transition-state theory on optB88-vdW//r2SCAN+rVV10 run on methylated amorphous SiO2 as a model for SiOCH, with 2.8 Si–CH3 nm⁻² and 1.4 OH nm⁻², tricarbonyl(cycloheptatriene)molybdenum adsorbed, 1.45 nm² of surface per supercell (remark: not checked against measurements; one patch of a glass that a learned potential made; the slab may have a lower form) finished: Arrhenius Ea for molecular desorption at 250 °C = 0.88 eV, log10[k_des,mol (s⁻¹)] at 150 °C = 8.0, log10[k_des,mol (s⁻¹)] at 250 °C = 10.0, log10[k_des,mol (s⁻¹)] at 350 °C = 11.4, log10[k_des,mol (s⁻¹)] at 450 °C = 12.3